First-principles data

[PBE] Sr₂SiCO₆ (space group R32): lattice constant a = 5.475 Å, lattice constant c = 18.24 Å, density = 3.275 g/cm³, mean distance to the nearest neighbour = 1.653 Å, shortest distance from Sr to its first shell of neighbours = 2.501 Å, longest distance from Sr to its first shell of neighbours = 2.601 Å
[MS2] WMoS₄, two-dimensional structure, uniaxial strain of +1% in the sheet plane, transverse to the shortest primitive vector: electron affinity = 4.38 eV
[PBE] Mg3Zn3SSe5 (space group Cm), +0.75% biaxial strain in the (001) plane: hole mass (harmonic mean over directions) = 0.359 m_e, energy relative to the unstrained cell = 0.767 meV/atom, mean in-plane stress, positive in tension = 0.727 GPa
[PET-OMAD-S (machine-learned potential)] Hf₃ZrTiN₅ (space group Imm2): bulk modulus = 246 GPa